clean Cu(111) single-crystal surface, ordered monolayer of the sulfonic acid C12H26O3S (R-SO3H → RSO3* + ½ H2, R = dodecyl), areal density 3.64 nm⁻², 1-molecule supercell | rev-vdW-DF2 (remark: not checked against measurements) | reaction energy per molecule (from the uncoated surface and the gas, negative if favourable): -1.82 eV | reaction energy per area (from the uncoated surface and the gas, negative if favourable): -6.6 eV/nm² | work function of the uncoated surface: 5.07 eV
clean monoclinic HfO2(-111), ordered monolayer of the amine C12H27N (R-NH2 → RNH2*, R = dodecyl), areal density 2.29 nm⁻², 1-molecule supercell | optB88-vdW on rev-vdW-DF2 geometries (remark: not checked against measurements) | reaction energy per molecule (from the uncoated surface and the gas, negative if favourable): -2.79 eV
pristine (0001) face of the α polymorph of Al2O3, ordered monolayer of the sulfonic acid C4H10O3S (R-SO3H → RSO3* + H*, R = butyl, H* on a surface anion), areal density 2.56 nm⁻², 1-molecule supercell | r2SCAN+rVV10 on rev-vdW-DF2 geometries (remark: not checked against measurements) | reaction energy per molecule (from the uncoated surface and the gas, negative if favourable): -3.39 eV
clean W(110) single-crystal surface, ordered monolayer of the thiol C12H23F3S (R-SH → RS* + ½ H2, R = 12,12,12-trifluorododecyl), areal density 4.04 nm⁻², 2-molecule supercell | r2SCAN+rVV10 on rev-vdW-DF2 geometries (remark: not checked against measurements) | reaction energy per molecule (from the uncoated surface and the gas, negative if favourable): -3.59 eV | work function of the uncoated surface: 5.02 eV